crystal  symmetry  system  expt.  theory  remark  result
TaSi2  P3112  -  -  AM05  -  electronic density of states near the Fermi level (within about 0.4 eV) 0.303 states/eV per atom
Cd4Se2STe  Cm  -  -  PET-OMAD-S+D3(BJ) (machine-learned potential)  -  Voigt–Reuss–Hill shear modulus 13.44 GPa; aggregate Young's modulus Y (VRH) 37.23 GPa; maximum zone-centre vibrational frequency of the computational cell 269.1 cm⁻¹; enthalpy of mixing ΔH_mix from the Cm end members Cd4Se3Te and Cd4S3Te 2.737 meV atom⁻¹; isotropic Poisson ratio (VRH) 0.385; longitudinal sound speed in the polycrystalline material 3.534 km/s
CrAgP2S6  P2/c  -  -  HSE03  not the ground state  largest single-site spin moment (m_max) 2.976 μB
Sc2S3  R-3c  indium atom occupying a scandium lattice site, 1 in every 16 substituted  undoped Sc2S3 (Fddd): band gap = 2.8 eV  MS1  -  calculated widest gap in the density of states around E_F 1.966 eV; calculated energy of the lowest unoccupied state relative to the highest occupied state 1.966 eV
kesterite ZnCu2GeTe4  -  tin atom occupying a copper lattice site (site 1 of 2), 1 in every 10 substituted  -  DFT-r2SCAN  -  energy of substitution 1.75 eV
Ga4NiPd2Ca  R-3m  (10-10) slab, slab thickness = 4.8 Å  -  HISS  doubtful: it includes the strain energy of another functional's geometry  surface energy 1.15 J/m2
Zn4STe3  I-42m  -  -  PBEsol+D3  -  electron effective mass 0.10 m₀
Zr2Hf3C2N3  Cm  neutral zirconium vacancy (next to 3 C and 3 N), 30-atom supercell, referenced to the pure elements  -  DFT-PBEsol  -  defect formation enthalpy ΔH_f 5.69 eV
Pt6CoFeMn8  Fmmm  -  -  PET-OMat-S (machine-learned potential)  not the ground state  volume per atom 14.4 Å3/atom
Al5Y4La  P4/mmm  neutral yttrium vacancy (site 2 of 2), 40-site supercell  -  DFT-r2SCAN  -  mean outward displacement of first-shell atoms from the defect site -0.396 angstrom; maximum host-atom displacement 0.434 angstrom
IrNi2Ge  P4/mmm  Cu substituting for Ir, 1 in 8  -  DFT-PBEsol  -  electronic density of states near the Fermi level (within about 0.4 eV) 0.810 states/eV per atom
Ag3PSe4  Pmn21  platinum atom occupying a silver lattice site (site 2 of 2), 1 in every 12 substituted  -  AM05  -  calculated energy of the lowest unoccupied state relative to the highest occupied state 0.000 eV